DFT results

When interstitial Pt in rhombohedral YOF (R-3m) is calculated with r2SCAN with HSE06 band edges (remark: a lower state may be missing; such peaks were too low in GaN), the photoluminescence peak energy for radiative recombination of a conduction-band electron with the defect in charge state +2 is 1.66 eV. When interstitial Co in ceria (CeO2) (Fm-3m) is calculated with r2SCAN with HSE06 band edges (remark: a lower state may be missing; such peaks were too low in GaN), the PL peak position for radiative hole capture by the +1 charge state is 2.15 eV. When an Al interstitial (Alᵢ) in ordered Mg₀.₁₂₅Zn₀.₈₇₅Se (F-43m) (ordered alloy) is calculated with r2SCAN with HSE06 band edges (remark: a lower state may be missing; the guest may have taken a host atom's site; such peaks were too low in GaN), the PL peak position for radiative hole capture by the +1 charge state is 0.66 eV. We ran r2SCAN+rVV10 with HSE06 band edges on interstitial Ag in As2Se3 (C2/m) (remark: a lower state may be missing; such peaks were too low in GaN; this method missed its lab check on levels) and found that its PL peak position for radiative hole capture by the -3 charge state is 0.43 eV. We ran r2SCAN with HSE06 band edges + a polaron self-interaction correction on a Mg substitutional on Ti (Mg_Ti) in rhombohedral barium titanium oxide (remark: a charge may not be stable; such peaks were too low in GaN) and found that its photoluminescence peak energy for radiative recombination of a conduction-band electron with the defect in charge state -1 is 2.32 eV. We ran r2SCAN+rVV10 with HSE06 band edges on a Ge substitutional on Sb (Ge_Sb) in stibnite (antimony(III) sulfide) (at the 4c position, 5 × S at ⟨d⟩ = 2.70 Å) (remark: such peaks were too low in GaN; this method missed its lab check on levels) and found that its photoluminescence peak energy for radiative recombination of a conduction-band electron with the defect in charge state 0 is 0.75 eV. We ran r2SCAN with HSE06 band edges on Au on In's site in InAl7N8 (Cm) (an ordered alloy) (remark: such peaks were too low in GaN) and found that its photoluminescence peak energy for radiative recombination of a conduction-band electron with the defect in charge state 0 is 1.80 eV. When a Rh substitutional on W (Rh_W) in tungstic oxide (WO₃) (P2₁/c) is calculated with r2SCAN with HSE06 band edges (remark: such peaks were too low in GaN), the photoluminescence peak energy for radiative recombination of a conduction-band electron with the defect in charge state 0 is 1.13 eV. We ran r2SCAN with HSE06 band edges + a polaron self-interaction correction on a Na substitutional on Dy (Na_Dy) in dysprosium(III) oxide (Dy₂O₃) (Ia-3) (Wyckoff 8a site, 6-fold coordinated by O, mean neighbour distance 2.28 Å) (remark: such peaks were too low in GaN) and found that its photoluminescence peak energy for radiative recombination of a conduction-band electron with the defect in charge state -1 is 2.88 eV. We ran r2SCAN with HSE06 band edges on a H substitutional on As (H_As) in ordered In₀.₂₅Al₀.₇₅As (P-43m) (ordered alloy) (remark: such peaks were too low in GaN) and found that its photoluminescence peak energy for radiative recombination of a conduction-band electron with the defect in charge state +2 is 0.72 eV. We ran r2SCAN with HSE06 band edges + a polaron self-interaction correction on a Sr substitutional on Sc (Sr_Sc) in ordered Sc₀.₁₂₅Al₀.₈₇₅N (Cm) (ordered alloy) (remark: such peaks were too low in GaN; this method missed its lab check on levels) and found that its photoluminescence peak energy for radiative recombination of a conduction-band electron with the defect in charge state 0 is 2.63 eV. We ran r2SCAN+rVV10 with HSE06 band edges on a Si substitutional on Mg (Si_Mg) in ordered Mg₀.₅Zn₀.₅Se (P-4m2) (ordered alloy) (remark: such peaks were too low in GaN) and found that its PL peak position for radiative hole capture by the 0 charge state is 0.69 eV. We ran r2SCAN with HSE06 band edges on a Si interstitial (Siᵢ) in cubic boron nitride (remark: a lower state may be missing; the guest may have taken a host atom's site; an unsure finite-size correction; such peaks were too low in GaN) and found that its photoluminescence peak energy for radiative recombination of a conduction-band electron with the defect in charge state +2 is 1.92 eV. When interstitial Ti in BiSbTe3 (P2/m) (an ordered alloy) is calculated with r2SCAN+rVV10 with HSE06 band edges (remark: an unsure finite-size correction; a lower state may be missing; such peaks were too low in GaN; this method missed its lab check on levels), the photoluminescence peak energy for radiative recombination of a conduction-band electron with the defect in charge state +3 is 0.29 eV. When a Be substitutional on Mg (Be_Mg) in ordered Mg₀.₅Zn₀.₅O (Pmc2₁) (ordered alloy) is calculated with r2SCAN with HSE06 band edges + a polaron self-interaction correction (remark: such peaks were too low in GaN), the photoluminescence peak energy for radiative recombination of a conduction-band electron with the defect in charge state +1 is 2.25 eV. We ran r2SCAN+rVV10 with HSE06 band edges on a Re substitutional on Ge (Re_Ge) in cristobalite-like germanium(IV) selenide (I-42d) (remark: such peaks were too low in GaN) and found that its photoluminescence peak energy for radiative recombination of a conduction-band electron with the defect in charge state +1 is 1.31 eV. We ran r2SCAN with HSE06 band edges on a Re substitutional on Zr (Re_Zr) in ordered Hf₀.₅Zr₀.₅O₂ (P-1) (ordered alloy) (remark: such peaks were too low in GaN) and found that its PL peak position for radiative hole capture by the 0 charge state is 1.68 eV. We ran r2SCAN with HSE06 band edges on an Ag substitutional on Ta (Ag_Ta) in anosovite-type tritantalum pentanitride (8f site, 6-fold N coordination, ⟨d⟩ = 2.09 Å) (remark: such peaks were too low in GaN) and found that its photoluminescence peak energy for radiative recombination of a conduction-band electron with the defect in charge state -1 is 0.90 eV. When a Ti substitutional on Al (Ti_Al) in ordered Ga₀.₅Al₀.₅Sb (P-4m2) (ordered alloy) is calculated with r2SCAN+rVV10 with HSE06 band edges (remark: such peaks were too low in GaN; this method missed its lab check on levels), the photoluminescence peak energy for radiative recombination of a conduction-band electron with the defect in charge state +1 is 0.72 eV. When interstitial W in Mg3CdTe4 (P-43m) (an ordered alloy) is calculated with r2SCAN+rVV10 with HSE06 band edges (remark: a lower state may be missing; such peaks were too low in GaN), the PL peak position for radiative hole capture by the +1 charge state is 1.22 eV. We ran r2SCAN with HSE06 band edges on a substitutional Ce dopant in diamond-cubic Ge (remark: an unsure finite-size correction; not converged with the cell's size; such peaks were too low in GaN; this method missed its lab check on levels) and found that its photoluminescence peak energy for radiative recombination of a conduction-band electron with the defect in charge state +1 is 0.45 eV. We ran r2SCAN with HSE06 band edges on F on P's site in Ga3AlP4 (P-43m) (an ordered alloy) (remark: such peaks were too low in GaN) and found that its photoluminescence peak energy for radiative recombination of a conduction-band electron with the defect in charge state +2 is 0.94 eV.